{"compound": "surface pair a-Si₃N₄ (NH₂ at 4.3 nm⁻², NH at 4.3 nm⁻²) versus a-SiO₂ (OH at 4.1 nm⁻²)", "system": "initial uptake of bis(2,4-dimethylpentadienyl)ruthenium with no inhibitor, precursor at 10 Pa", "method": "transition-state theory on optB88-vdW//r²SCAN+rVV10 (no better than guessing on published processes)", "remark": "r2SCAN+rVV10 missed its lab check on sticking probabilities; first steps on ideal surfaces, not a film's selectivity; one patch of a glass that a learned potential made; the limits are for a further step that takes 1 s or no time; the slab has a lower form; this approach missed its lab check on selectivity; uptake on SiO2 is rough", "lower limit of log10 of the uptake rate on Si3N4 over that on SiO2 (150 °C)": -10.4, "upper limit of log10 of the uptake rate on Si3N4 over that on SiO2 (150 °C)": -4.5}